DFT results

Hf at the C position in 4H-SiC (4H polytype, hexagonal (h) C site, neutral, Hf relaxed off the site, like an interstitial beside a vacancy, 1e20 defects/cm³, averaged over directions) was studied in r2SCAN + T-matrix and Boltzmann transport (remark: this method missed its lab check), where its phonon thermal conductivity degradation (T = 300 K) equals 77 % and its excess thermal resistivity at 300 K equals 7.8 m K/kW.